Computed values

We ran ωB97M(2) with measured sublimation enthalpies on the reaction Rh(C2H4)2(acac)(g) + 8 N2O(g) → Rh(s) + 2 C2H4(g) + 5 CO2(g) + 7/2 H2(g) + 8 N2(g) (acac: acetylacetonate) (remark: the same calculation in ωB97M-V missed its lab check) and found that its ΔH(298 K) of reaction is -23.25 eV. When the reaction Ir(acac)(CO)2(g) + 3 HCOOH(g) → Ir(s) + 10 CO(g) + 13/2 H2(g) (acac: acetylacetonate) is calculated with ωB97M(2) with measured sublimation enthalpies (remark: the same calculation in ωB97M-V missed its lab check), the ΔH(298 K) of reaction is 7.97 eV. We ran CCSD(T) with measured sublimation enthalpies on the reaction Ru(C6H6)(tmm)(g) + 4 CH3CH(CH3)OH(g) → Ru(s) + 4 CH3C(CH3)O(g) + 5 C2H4(g) (tmm: trimethylenemethane) and found that its ΔH(298 K) of reaction is 2.19 eV. When the reaction Ni(EtCp)2(g) + Si2H6(g) → NiSi2(s) + 2 cyclo[C(CCH2)CHCHCHCH](g) + 6 H2(g) is calculated with ωB97M(2) with measured sublimation enthalpies and rev-vdW-DF2's formation energy of the solid (remark: the same calculation in ωB97M-V missed its lab check), the ΔH(298 K) of reaction is 4.57 eV.